DFT results

| crystal | symmetry | system | theory | remark | result |
|---|---|---|---|---|---|
| monoclinic C7H6N4Zn | C2/c | small hole polaron | r²SCAN+rVV10 | - | self-trapping energy 0.19 eV; height of the level above the top of the valence band 0.52 eV; energy cost of the lattice distortion 0.33 eV |
| Rb2Cu2TiS4 | P42/mcm | self-trapped electron | DFT (r2SCAN) | no self-trapped carrier was found | self-trapping energy 0.00 eV |
| monoclinic Ba3NF3 | P21/m | self-trapped electron polaron | DFT (r2SCAN) | no self-trapped carrier was found | self-trapping energy 0.00 eV |
| orthorhombic LaMg2NbN4 | Pmn21 | small hole polaron | DFT (r2SCAN) | no self-trapped carrier was found | self-trapping energy 0.00 eV |
| alpha-ZrW2O8 | - | small hole polaron | DFT (r2SCAN) | - | self-trapping energy 1.04 eV; height of the level above the top of the valence band 2.64 eV; energy cost of the lattice distortion 1.60 eV |
| orthorhombic Bi3GaS6 | Cmc21 | small hole polaron | r²SCAN+rVV10 | - | self-trapping energy 0.10 eV; height of the level above the top of the valence band 0.50 eV; energy cost of the lattice distortion 0.40 eV |
| trigonal AgInP2Se6 | P-31c | self-trapped electron polaron | r²SCAN+rVV10 | no self-trapped carrier was found | self-trapping energy 0.00 eV |
| 3R-MoSeS | - | self-trapped electron polaron | r²SCAN+rVV10 | no self-trapped carrier was found | self-trapping energy 0.00 eV |